(110)-oriented Ir3Se2Te4 surface (C2/m), 11.6 Å thick
functional: PET-OMat-S (machine-learned potential)
surface energy per unit area: 0.96 J/m²